Computed values

| formula | symmetry | method | result |
|---|---|---|---|
| YCoGe₃ | #107 | r2SCAN | Drude plasma frequency 3.54 eV; root mean square (RMS) electron velocity on the Fermi surface 5.29 ×10⁵ m/s; electrical resistivity times electron MFP 21.7 ×10⁻¹⁶ Ω m²; ħω_p,min 3.53 eV; largest intraband plasma frequency 3.56 eV; electrical resistivity times electron mean free path (ρ·λ) for transport along the best axis 18.9 ×10⁻¹⁶ Ω m² |
| BaIn2Bi | Cmcm | r2SCAN+rVV10 | Drude plasma frequency 4.56 eV; root mean square (RMS) electron velocity on the Fermi surface 8.51 ×10⁵ m/s; electrical resistivity times electron MFP 21.1 ×10⁻¹⁶ Ω m²; ħω_p,min 3.49 eV; largest intraband plasma frequency 5.78 eV; electrical resistivity times electron mean free path (ρ·λ) for transport along the best axis 14.0 ×10⁻¹⁶ Ω m² |
| HfTi₂PdN | #123 | r2SCAN | Drude plasma frequency 3.28 eV; root mean square (RMS) electron velocity on the Fermi surface 3.70 ×10⁵ m/s; electrical resistivity times electron MFP 18.0 ×10⁻¹⁶ Ω m²; ħω_p,min 3.20 eV; largest intraband plasma frequency 3.32 eV; electrical resistivity times electron mean free path (ρ·λ) for transport along the best axis 17.4 ×10⁻¹⁶ Ω m² |
| Mg5Au4Al | P4/mmm | r2SCAN | Drude plasma frequency 7.65 eV; root mean square (RMS) electron velocity on the Fermi surface 11.6 ×10⁵ m/s; electrical resistivity times electron MFP 10.2 ×10⁻¹⁶ Ω m²; ħω_p,min 7.32 eV; largest intraband plasma frequency 7.82 eV; electrical resistivity times electron mean free path (ρ·λ) for transport along the best axis 9.91 ×10⁻¹⁶ Ω m² |
| Mn₄NiAl₅ | #123 | r2SCAN | Drude plasma frequency 3.50 eV; root mean square (RMS) electron velocity on the Fermi surface 4.14 ×10⁵ m/s; electrical resistivity times electron MFP 18.1 ×10⁻¹⁶ Ω m²; ħω_p,min 3.42 eV; largest intraband plasma frequency 3.67 eV; electrical resistivity times electron mean free path (ρ·λ) for transport along the best axis 16.8 ×10⁻¹⁶ Ω m² |
| ScMg₂Rh₃ | #164 | r2SCAN | Drude plasma frequency 5.99 eV; root mean square (RMS) electron velocity on the Fermi surface 7.26 ×10⁵ m/s; electrical resistivity times electron MFP 10.2 ×10⁻¹⁶ Ω m²; ħω_p,min 5.84 eV; largest intraband plasma frequency 6.07 eV; electrical resistivity times electron mean free path (ρ·λ) for transport along the best axis 10.0 ×10⁻¹⁶ Ω m² |
| Hf2Co21B6 | Fm-3m | r2SCAN | Drude plasma frequency 2.85 eV; root mean square (RMS) electron velocity on the Fermi surface 1.84 ×10⁵ m/s; electrical resistivity times electron MFP 16.2 ×10⁻¹⁶ Ω m²; transport spin polarization 69 % |
| YPd3Al2 | P6/mmm | r2SCAN | Drude plasma frequency 5.54 eV; root mean square (RMS) electron velocity on the Fermi surface 6.59 ×10⁵ m/s; electrical resistivity times electron MFP 11.4 ×10⁻¹⁶ Ω m²; ħω_p,min 4.05 eV; largest intraband plasma frequency 7.70 eV; electrical resistivity times electron mean free path (ρ·λ) for transport along the best axis 6.64 ×10⁻¹⁶ Ω m² |
| Nb4GeC2Sb | P-6m2 | r2SCAN | Drude plasma frequency 4.69 eV; root mean square (RMS) electron velocity on the Fermi surface 4.67 ×10⁵ m/s; electrical resistivity times electron MFP 12.5 ×10⁻¹⁶ Ω m²; ħω_p,min 4.52 eV; largest intraband plasma frequency 5.00 eV; electrical resistivity times electron mean free path (ρ·λ) for transport along the best axis 11.8 ×10⁻¹⁶ Ω m² |
| Ti₃Cu₂Ga | #123 | r2SCAN | Drude plasma frequency 4.25 eV; root mean square (RMS) electron velocity on the Fermi surface 4.15 ×10⁵ m/s; electrical resistivity times electron MFP 11.8 ×10⁻¹⁶ Ω m²; ħω_p,min 2.48 eV; largest intraband plasma frequency 4.89 eV; electrical resistivity times electron mean free path (ρ·λ) for transport along the best axis 8.68 ×10⁻¹⁶ Ω m² |
| praseodymium hexaboride | #221 | r2SCAN | Drude plasma frequency 5.76 eV; root mean square (RMS) electron velocity on the Fermi surface 11.2 ×10⁵ m/s; electrical resistivity times electron MFP 17.2 ×10⁻¹⁶ Ω m² |
| Ca2Ni3PtSi4 | P-4m2 | r2SCAN | Drude plasma frequency 4.58 eV; root mean square (RMS) electron velocity on the Fermi surface 5.22 ×10⁵ m/s; electrical resistivity times electron MFP 12.5 ×10⁻¹⁶ Ω m²; ħω_p,min 2.36 eV; largest intraband plasma frequency 5.35 eV; electrical resistivity times electron mean free path (ρ·λ) for transport along the best axis 9.09 ×10⁻¹⁶ Ω m² |